First-principles data

rev-vdW-DF2 predicts that CH3OH adsorbed on Mo(110) precovered with 2.3 acac per nm² (1.75 nm² cell, acac: acetylacetonate) (remark: the layer has a lower arrangement that the search missed) has a shortest bond from adsorbate O to surface Mo of 2.30 Å, a C-H bond length within the adsorbate of 1.10 Å, a C-O bond length within the adsorbate of 1.45 Å and a O-H bond length within the adsorbate of 1.00 Å.